Computed values

Crystal & Space group & System & Functional & Result \\
\hline
LiCo$_{3}$Fe$_{3}$Ge$_{4}$ (lithium cobalt iron germanide) & R3m & - & PBE & DOS within ~0.4 eV of E$_{F}$ 0.846 states/eV per atom; spin polarization around the Fermi energy -36.65 %; highest spin magnetic moment among all atomic sites 1.896 Bohr magnetons \\
CdFeNbO5 & C2/c & - & PBE+U & net magnetic moment μ 0.00 μB per atom \\
WMoS$_{3}$Se & P3m1 & (0001) plane strained biaxially by +1% & optB88-vdW & hole eff. mass (directional harmonic avg.) 0.741 m_e; ΔE vs. the undeformed cell 3.086 meV atom⁻¹; average in-plane stress (σ$_{xx}$ + σ$_{yy}$)/2 (tensile > 0) 2.559 GPa \\
GaBAsSb & P3m1 & - & PBEsol & volume per atom 19.4 A^3/atom \\
Hf$_{4}$CN$_{2}$ & Cmme & (001) biaxial strain, ε$_{∥}$ = +1.6%, ε$_{⊥}$ = 0 & PBEsol & DOS within ~0.4 eV of E$_{F}$ 0.468 states/eV per atom; ΔE vs. the undeformed cell 10.79 meV atom⁻¹; average in-plane stress (σ$_{xx}$ + σ$_{yy}$)/2 (tensile > 0) 7.973 GPa \\
In$_{4}$PAs$_{3}$ & I$\bar{4}$2m & - & PET-OMat-S (machine-learned potential) & volume per atom 28.8 A^3/atom \\
MgS (magnesium sulfide) & F$\bar{4}$3m & - & PBE0 & calculated smallest direct gap 5.244 eV \\
fcc Ru & - & - & revPBE & DOS within ~0.2 eV of E$_{F}$ 1.054 states/eV per atom; mean Fermi speed 6.950 10⁵ m/s \\
L12 Ag$_{3}$In & - & 10 GPa & PBEsol & lowest q = 0 optical phonon frequency ν$_{opt}$ (minus sign if imaginary) 120.1 1/cm \\
Sr-In-Bi compound SrInBi & P6$_{3}$/mmc & - & PBEsol & volume per atom 32.3 A^3/atom \\
InGaAl₂S₆ & R3, rhombohedral & - & HSE06@PBE & calculated smallest direct gap 2.281 eV \\
Zr$_{3}$HfS$_{8}$ (zirconium hafnium sulfide) & P$\bar{4}$m2 & - & SevenNet-l3i5 (machine-learned potential) & volume per atom 21.2 A^3/atom \\